Computed values

zinc-blende boron phosphide by G0W0 from r2SCAN → calculated minimum direct band gap (G0W0+SOC) 4.52 eV, calculated energy difference between the lowest direct and fundamental quasiparticle gaps (G₀W₀ including spin–orbit coupling) 2.38 eV
ZnBPO (R3m) by G0W0 from r2SCAN (with r2SCAN's spin-orbit coupling added) → calculated minimum direct band gap (G0W0+SOC) 1.38 eV, calculated energy difference between the lowest direct and fundamental quasiparticle gaps (G₀W₀ including spin–orbit coupling) 0.00 eV
RbBa2SiO4F (I4/mcm) by G0W0 from r2SCAN (with r2SCAN's spin-orbit coupling added) → calculated minimum direct band gap (G0W0+SOC) 7.43 eV, calculated energy difference between the lowest direct and fundamental quasiparticle gaps (G₀W₀ including spin–orbit coupling) 0.26 eV
Sr3PbSeS3 (P4/nmm) by G0W0 from r2SCAN (with r2SCAN's spin-orbit coupling added) → calculated minimum direct band gap (G0W0+SOC) 1.28 eV, calculated energy difference between the lowest direct and fundamental quasiparticle gaps (G₀W₀ including spin–orbit coupling) 0.00 eV
2H-molybdenum ditelluride (P63/mmc) by G0W0 from r2SCAN (with r2SCAN's spin-orbit coupling added) → calculated minimum direct band gap (G0W0+SOC) 1.20 eV, calculated energy difference between the lowest direct and fundamental quasiparticle gaps (G₀W₀ including spin–orbit coupling) 0.13 eV
HgTiO3 (R-3) by G0W0 from r2SCAN (with r2SCAN's spin-orbit coupling added) → calculated minimum direct band gap (G0W0+SOC) 2.92 eV, calculated energy difference between the lowest direct and fundamental quasiparticle gaps (G₀W₀ including spin–orbit coupling) 0.02 eV
BaGe2Te5 (I-42m) by G0W0 from r2SCAN (with r2SCAN's spin-orbit coupling added) → calculated minimum direct band gap (G0W0+SOC) 1.84 eV, calculated energy difference between the lowest direct and fundamental quasiparticle gaps (G₀W₀ including spin–orbit coupling) 0.13 eV
Mo2SiSe2S4 (P-3m1) by G0W0 from r2SCAN (with r2SCAN's spin-orbit coupling added) → calculated minimum direct band gap (G0W0+SOC) 1.77 eV, calculated energy difference between the lowest direct and fundamental quasiparticle gaps (G₀W₀ including spin–orbit coupling) 0.31 eV
spinel magnesium orthogermanate by G0W0 from r2SCAN (with r2SCAN's spin-orbit coupling added) → calculated minimum direct band gap (G0W0+SOC) 6.56 eV, calculated energy difference between the lowest direct and fundamental quasiparticle gaps (G₀W₀ including spin–orbit coupling) 0.00 eV
magnesium metagermanate ilmenite by G0W0 from r2SCAN (with r2SCAN's spin-orbit coupling added) → calculated minimum direct band gap (G0W0+SOC) 7.22 eV, calculated energy difference between the lowest direct and fundamental quasiparticle gaps (G₀W₀ including spin–orbit coupling) 0.13 eV
RbK3Hg4Sb4Te10Se2 (P1) by G0W0 from r2SCAN (with r2SCAN's spin-orbit coupling added) → calculated minimum direct band gap (G0W0+SOC) 1.90 eV, calculated energy difference between the lowest direct and fundamental quasiparticle gaps (G₀W₀ including spin–orbit coupling) 0.05 eV
Ca2Ga3Si3O12F (P21/m) by G0W0 from r2SCAN (with r2SCAN's spin-orbit coupling added) → calculated minimum direct band gap (G0W0+SOC) 6.96 eV, calculated energy difference between the lowest direct and fundamental quasiparticle gaps (G₀W₀ including spin–orbit coupling) 0.03 eV
cadmium phosphorus triselenide (Cd2P2Se6) (R-3) by G0W0 from r2SCAN (with r2SCAN's spin-orbit coupling added) → calculated minimum direct band gap (G0W0+SOC) 2.41 eV, calculated energy difference between the lowest direct and fundamental quasiparticle gaps (G₀W₀ including spin–orbit coupling) 0.10 eV
Na4SnGeBr2Cl6 (Cm) by G0W0 from r2SCAN (with r2SCAN's spin-orbit coupling added) → calculated minimum direct band gap (G0W0+SOC) 3.47 eV, calculated energy difference between the lowest direct and fundamental quasiparticle gaps (G₀W₀ including spin–orbit coupling) 0.00 eV
Cd2Ge2AsP3 (C2) by G0W0 from r2SCAN (with r2SCAN's spin-orbit coupling added) → calculated minimum direct band gap (G0W0+SOC) 1.32 eV, calculated energy difference between the lowest direct and fundamental quasiparticle gaps (G₀W₀ including spin–orbit coupling) 0.00 eV
tetragonal zirconium dioxide by G0W0 from r2SCAN (with r2SCAN's spin-orbit coupling added) → calculated minimum direct band gap (G0W0+SOC) 6.14 eV, calculated energy difference between the lowest direct and fundamental quasiparticle gaps (G₀W₀ including spin–orbit coupling) 0.08 eV
Zn2SiS4 (I-4) by G0W0 from r2SCAN (with r2SCAN's spin-orbit coupling added) → calculated minimum direct band gap (G0W0+SOC) 4.46 eV, calculated energy difference between the lowest direct and fundamental quasiparticle gaps (G₀W₀ including spin–orbit coupling) 0.09 eV
ScGa2RhO6 (Cm) by G0W0 from r2SCAN (with r2SCAN's spin-orbit coupling added) → calculated minimum direct band gap (G0W0+SOC) 3.40 eV, calculated energy difference between the lowest direct and fundamental quasiparticle gaps (G₀W₀ including spin–orbit coupling) 0.11 eV
actinium tribromide (AcBr3) (R-3c) by G0W0 from r2SCAN (with r2SCAN's spin-orbit coupling added) → calculated minimum direct band gap (G0W0+SOC) 7.19 eV, calculated energy difference between the lowest direct and fundamental quasiparticle gaps (G₀W₀ including spin–orbit coupling) 0.15 eV
Mg5Te4S (I-4m2) by G0W0 from r2SCAN (with r2SCAN's spin-orbit coupling added) → calculated minimum direct band gap (G0W0+SOC) 3.68 eV, calculated energy difference between the lowest direct and fundamental quasiparticle gaps (G₀W₀ including spin–orbit coupling) 0.00 eV
Zn3BeSe4 (I-42m) by G0W0 from r2SCAN (with r2SCAN's spin-orbit coupling added) → calculated minimum direct band gap (G0W0+SOC) 3.34 eV, calculated energy difference between the lowest direct and fundamental quasiparticle gaps (G₀W₀ including spin–orbit coupling) 0.00 eV
ZnBeSe2 (R3m) by G0W0 from r2SCAN (with r2SCAN's spin-orbit coupling added) → calculated minimum direct band gap (G0W0+SOC) 3.77 eV, calculated energy difference between the lowest direct and fundamental quasiparticle gaps (G₀W₀ including spin–orbit coupling) 0.00 eV
MgCd3Te4 (P-43m) by G0W0 from r2SCAN (with r2SCAN's spin-orbit coupling added) → calculated minimum direct band gap (G0W0+SOC) 2.06 eV, calculated energy difference between the lowest direct and fundamental quasiparticle gaps (G₀W₀ including spin–orbit coupling) 0.00 eV
BiZn2AlTe2 (P3m1) by G0W0 from r2SCAN (with r2SCAN's spin-orbit coupling added) → calculated minimum direct band gap (G0W0+SOC) 0.83 eV, calculated energy difference between the lowest direct and fundamental quasiparticle gaps (G₀W₀ including spin–orbit coupling) 0.00 eV
ilmenite-type zinc metatitanate by G0W0 from r2SCAN (with r2SCAN's spin-orbit coupling added) → calculated minimum direct band gap (G0W0+SOC) 5.18 eV, calculated energy difference between the lowest direct and fundamental quasiparticle gaps (G₀W₀ including spin–orbit coupling) 0.02 eV
CsKI2 (Fd-3m) by G0W0 from r2SCAN (with r2SCAN's spin-orbit coupling added) → calculated minimum direct band gap (G0W0+SOC) 6.15 eV, calculated energy difference between the lowest direct and fundamental quasiparticle gaps (G₀W₀ including spin–orbit coupling) 0.00 eV
YBiO3 (R-3) by G0W0 from r2SCAN (with r2SCAN's spin-orbit coupling added) → calculated minimum direct band gap (G0W0+SOC) 5.40 eV, calculated energy difference between the lowest direct and fundamental quasiparticle gaps (G₀W₀ including spin–orbit coupling) 0.39 eV